{"formula": "In4GaB3Sb8", "sg": "P3m1, no. 156", "xc": "PBEsol", "ΔE_mix vs. P3m1 InBSb2 and P3m1 InGaSb2 [meV per atom]": 1.635}